cubic strontium oxide Sr4O3 (#215) by BEEF-vdW -> volume 27.3 Å3/atom
cubic lanthanum oxide La4O (#221), under biaxial strain of -1.6% in the (110) plane by PET-OMat-S (machine-learned potential) -> volume 27.5 Å3/atom
rhombohedral Rb2SrSe2O8 (#166) by r2SCAN -> volume 16.2 Å3/atom
orthorhombic hafnium selenide Hf3Se (#63) by r2SCAN+rVV10 -> volume 19.8 Å3/atom
In3Ga2AlP2As4 (P1) by LDA -> volume 23.8 Å3/atom
cubic TiMoNbIr intermetallic (#216) by PBEsol -> volume 15.3 Å3/atom
tetragonal sodium vanadium nickel arsenide NaVNiAs2 (#119) by N12 -> volume 17.5 Å3/atom
trigonal MgAs2O6 (#162), under uniaxial strain of -2.4% in the [11-20] direction by r2SCAN -> volume 9.9 Å3/atom